DFT results

Cu2ZnSiS2Te2 in C2, -1.5% biaxial strain in the (001) plane | HSE06 hybrid DFT (remark: without LO-TO splitting) | maximum zone-center phonon frequency (no LO-TO splitting): 491 1/cm
LiPd2V in P4/mmm | DFT (PBEsol) | formation energy: -0.30 eV per atom